First-principles data

[r²SCAN+rVV10] Ca(111) on CaF2(111) (fluorite structure): interface spacing = 2.32 angstrom
[r²SCAN+rVV10] W(110) coating on TaN(110) (rock salt type): interface spacing = 2.02 angstrom
[r²SCAN+rVV10] Cu(111) coating on TiO2(110) (rutile type): interface spacing = 1.80 angstrom
[r²SCAN+rVV10] Pd(001) on Al2O3(100) (β-gallia structure): interface spacing = 2.37 angstrom
[r²SCAN+rVV10] Ag(111) coating on rhombohedral trifluoride-type AlF3(01−12): interface spacing = 2.40 angstrom
[r²SCAN+rVV10] V(110) coating on TiO2(110) (rutile type): interface spacing = 1.17 angstrom
[r²SCAN+rVV10] RuAl(110) coating on rhombohedral trifluoride-type AlF3(11−20): interface spacing = 2.56 angstrom
[r²SCAN+rVV10] Cd(0001) coating on Ca-terminated orthorhombic perovskite-type CaTiO3(010): interface spacing = 2.84 angstrom
[r²SCAN+rVV10] Tl(0001) coating on orthorhombic perovskite-type CaSnO3(001): interface spacing = 2.24 angstrom
[r²SCAN+rVV10] RuAl(110) coating on Li-terminated γ-LiAlO2-type LiAlO2(101): interface spacing = 2.01 angstrom
[r²SCAN+rVV10] Mg(0001) coating on β-YF3-type YF3(010): interface spacing = 2.21 angstrom
[r²SCAN+rVV10] Cr(110) coating on orthorhombic perovskite-type LaScO3(010): interface spacing = 1.36 angstrom
[r²SCAN+rVV10] Pd(001) coating on rock salt-type MgO(110): interface spacing = 2.15 angstrom
[r²SCAN+rVV10] Ag(001) coating on rock salt-type KBr(001): interface spacing = 3.11 angstrom
[r²SCAN+rVV10] Nb(110) on LaScO3(100) (orthorhombic perovskite structure): interface spacing = 1.51 angstrom
[r²SCAN+rVV10] RuAl(110) coating on ZrO2(−111) (baddeleyite type): interface spacing = 1.35 angstrom
[r²SCAN+rVV10] Cu(111) coating on ZrO2(210) (polar orthorhombic hafnia type): interface spacing = 1.79 angstrom
[r²SCAN+rVV10] Rh(111) coating on matlockite-type BiOCl(001): interface spacing = 2.44 angstrom
[r²SCAN+rVV10] Cu(111) coating on orthorhombic perovskite-type LaScO3(010): interface spacing = 1.78 angstrom
[r²SCAN+rVV10] Ag(111) coating on Sn-terminated orthorhombic perovskite-type CaSnO3(010): interface spacing = 2.07 angstrom
[r²SCAN+rVV10] TiAl(101) coating on fluorite-type BaF2(111): interface spacing = 1.99 angstrom
[r²SCAN+rVV10] Cu(001) on GaPO4(01−12) (berlinite structure): interface spacing = 1.54 angstrom
[r²SCAN+rVV10] Ag(111) coating on TiO2(100) (rutile type): interface spacing = 2.41 angstrom
[r²SCAN+rVV10] Cu(001) on Sr-ended SrHfO3(010) (orthorhombic perovskite structure): interface spacing = 2.32 angstrom